{"compound": "ordered AgSe₀.₅S₁.₅", "space_group": "Cc, No. 9", "method": "DFT-PBEsol", "remark": "doubtful", "mean electron effective mass [m_e]": 0.45}